We ran rigid-ion Morse (force field) on TiSi$_{2}$O$_{6}$ [C222, orthorhombic] (biaxially strained by +2% in the (001) plane, cell otherwise fixed) and found that its strain energy E$_{s}$ is 9.274 meV/atom and its average in-plane stress (tensile positive) is 4.634 GPa.
When sarcopside-type Ni$_{3}$P$_{2}$O$_{8}$ [P2$_{1}$/c, monoclinic] (+3% strain applied along the [010] axis) is calculated with PET-OMat-S (machine-learned potential), the strain energy E$_{s}$ is 5.417 meV/atom and the stress along the uniaxial loading direction (positive for tension) is 5.252 GPa.
We ran PET-MAD-S 1.6 (machine-learned potential) on a sheet of NbMoSe4 (-1.6% biaxial strain in its plane) and found that its strain energy E$_{s}$ is 5.942 meV/atom and its mean normal membrane stress (tension positive) is -1.791 N/m.
When TaSbO$_{5}$ [Amm2, orthorhombic] (-1.6% strain applied along the [010] axis) is calculated with SevenNet-l3i5 (machine-learned potential), the strain energy E$_{s}$ is 2.596 meV/atom and the stress along the uniaxial loading direction (positive for tension) is -3.648 GPa.
When Ni3Pb2S2 [R-3m] (+1.5% biaxial strain in the (0001) plane) is calculated with DFT-LDA, the strain energy E$_{s}$ is 3.352 meV/atom and the average in-plane stress (tensile positive) is 1.949 GPa.
When RuCo$_{2}$PtSi$_{8}$ [R3m, rhombohedral] (biaxially strained by -3% in the (0001) plane, cell otherwise fixed) is calculated with SevenNet-0 (machine-learned potential), the strain energy E$_{s}$ is 26.39 meV/atom and the average in-plane stress (tensile positive) is -10.65 GPa.
We ran PET-OMat-S (machine-learned potential) on InGaAlP3 [P3m1] (+2% biaxial strain in the (0001) plane, other dimensions held) and found that its strain energy E$_{s}$ is 9.222 meV/atom and its average in-plane stress (tensile positive) is 3.123 GPa.
We ran MACE-MPA-0 (machine-learned potential) on Ti$_{2}$Ni$_{2}$GeSi$_{3}$ [Pm, monoclinic] (-1% strain applied along the [100] axis) and found that its strain energy E$_{s}$ is 0.527 meV/atom and its stress along the uniaxial loading direction (positive for tension) is -1.194 GPa.
We ran PET-OMat-S (machine-learned potential) on TiTaC$_{2}$ [R-3m, rhombohedral] (under uniaxial strain of +2% in the [0001] direction, other dimensions fixed) and found that its strain energy E$_{s}$ is 6.021 meV/atom and its stress along the uniaxial loading direction (positive for tension) is 9.019 GPa.
We ran PET-OMat-S (machine-learned potential) on GeSi$_{7}$ [R3m, rhombohedral] (+1.5% strain applied along the [0001] axis) and found that its strain energy E$_{s}$ is 2.345 meV/atom and its stress along the uniaxial loading direction (positive for tension) is 2.430 GPa.
When WMoSe4 [P-6m2] (-0.75% biaxial strain in the (0001) plane) is calculated with GFN1-xTB (tight binding), the strain energy E$_{s}$ is 1.171 meV/atom and the average in-plane stress (tensile positive) is -1.325 GPa.
When gamma-indium(II) selenide [R3m, rhombohedral] (under uniaxial strain of +1.6% in the [11-20] direction, other dimensions fixed) is calculated with PET-OMat-S+D3(BJ) (machine-learned potential), the strain energy E$_{s}$ is 1.485 meV/atom and the stress along the uniaxial loading direction (positive for tension) is 0.993 GPa.
When Co2HfSi2 [I4/mmm] (-2.4% biaxial strain in the (001) plane) is calculated with PET-OMat-S (machine-learned potential), the strain energy E$_{s}$ is 16.33 meV/atom and the average in-plane stress (tensile positive) is -8.348 GPa.
When 4H-germanium [P6$_{3}$/mmc, hexagonal] (+1% (0001) biaxial strain) is calculated with Tersoff (force field), the strain energy E$_{s}$ is 2.551 meV/atom and the average in-plane stress (tensile positive) is 1.776 GPa.
When Sc2InAlN4 [Cmmm] (+1% uniaxial strain along [100]) is calculated with MACE-MPA-0 (machine-learned potential), the strain energy E$_{s}$ is 1.212 meV/atom and the stress along the uniaxial loading direction (positive for tension) is 3.445 GPa.
We ran PBE+D3 on aluminium arsenide (-2% (001) biaxial strain) and found that its strain energy E$_{s}$ is 6.529 meV/atom and its average in-plane stress (tensile positive) is -2.277 GPa.
When SnAl$_{2}$GeO$_{6}$ [R3, rhombohedral] (+2.4% (0001) biaxial strain) is calculated with PBE+D3(BJ) (remark: doubtful: it includes the strain energy of another functional's geometry), the strain energy E$_{s}$ is -1.291 meV/atom.
When a 2D sheet of GeSb$_{2}$Se$_{4}$ (uniaxial strain of +1% in the sheet plane, transverse to the shortest primitive vector) is calculated with DFT-LDA, the strain energy E$_{s}$ is 0.618 meV/atom and the uniaxial membrane stress (negative in compression) is 0.970 N/m.
When scandium orthotantalate [Pc, monoclinic] (+2% (010) biaxial strain) is calculated with SevenNet-0 (machine-learned potential), the strain energy E$_{s}$ is 4.128 meV/atom and the average in-plane stress (tensile positive) is 2.501 GPa.
We ran EAM (force field) on η2-AlCu [C2/m] (+0.8% uniaxial strain along [100]) and found that its strain energy E$_{s}$ is 0.528 meV/atom and its stress along the uniaxial loading direction (positive for tension) is 1.600 GPa.
When Ba$_{2}$TiSnO$_{6}$ [Amm2, orthorhombic] (-2% strain applied along the [001] axis) is calculated with rigid-ion Morse (force field) (remark: doubtful), the strain energy E$_{s}$ is 4.143 meV/atom and the stress along the uniaxial loading direction (positive for tension) is -4.999 GPa.
When Hf$_{2}$ZrS$_{6}$ [P-3m1, trigonal] (under uniaxial strain of +1.5% in the [1-100] direction, other dimensions fixed) is calculated with r2SCAN+D3(BJ), the strain energy E$_{s}$ is 2.306 meV/atom and the stress along the uniaxial loading direction (positive for tension) is 2.169 GPa.
We ran Tersoff (force field) on GeSi$_{9}$ [R3m, rhombohedral] (under uniaxial strain of +1.6% in the [0001] direction, other dimensions fixed) and found that its strain energy E$_{s}$ is 3.007 meV/atom and its stress along the uniaxial loading direction (positive for tension) is 2.927 GPa.
When elpasolite caesium silver indium chloride (+3% (001) biaxial strain) is calculated with PET-OMAD-S (machine-learned potential), the strain energy E$_{s}$ is 6.584 meV/atom and the average in-plane stress (tensile positive) is 1.101 GPa.
We ran PET-MAD-S 1.6 (machine-learned potential) on Ta5HfC3Si3 [Cm] (-3% biaxial strain in the (001) plane, other dimensions held) and found that its strain energy E$_{s}$ is 42.76 meV/atom and its average in-plane stress (tensile positive) is -17.44 GPa.
We ran PET-MAD-S 1.6 (machine-learned potential) on CoNiSi$_{4}$ [R-3m, rhombohedral] (-0.8% (0001) biaxial strain) and found that its strain energy E$_{s}$ is 1.740 meV/atom and its average in-plane stress (tensile positive) is -2.782 GPa.
When R8 elemental silicon (-1% strain applied along the [0001] axis) is calculated with r2SCAN meta-GGA, the strain energy E$_{s}$ is 0.817 meV/atom and the stress along the uniaxial loading direction (positive for tension) is -1.426 GPa.
When fergusonite YNbO4 [C2/c] (+2.25% uniaxial strain along [001]) is calculated with SevenNet-0 (machine-learned potential), the strain energy E$_{s}$ is 0.692 meV/atom and the stress along the uniaxial loading direction (positive for tension) is -1.670 GPa.
We ran PBE+D3(BJ) on W$_{4}$SeS$_{7}$ [R3m, rhombohedral] (-1% (0001) biaxial strain) and found that its strain energy E$_{s}$ is 3.273 meV/atom and its average in-plane stress (tensile positive) is -3.007 GPa.
When indium(III) nitride (+0.75% (0001) biaxial strain) is calculated with PET-OMAD-S (machine-learned potential), the strain energy E$_{s}$ is 1.269 meV/atom and the average in-plane stress (tensile positive) is 1.750 GPa.
We ran PET-OMat-S+D3(BJ) (machine-learned potential) on Sb4SeTe5 [R-3m] (-2.25% biaxial strain in the (001) plane) and found that its strain energy E$_{s}$ is 2.631 meV/atom and its average in-plane stress (tensile positive) is -0.828 GPa.
We ran Tersoff (force field) on 19H-SiC [P3m1] (-1.5% biaxial strain in the (0001) plane) and found that its strain energy E$_{s}$ is 8.903 meV/atom and its average in-plane stress (tensile positive) is -9.422 GPa.